[RPBE] RbLiS (P4/nmm, #129): electron effective mass = 0.33 m_0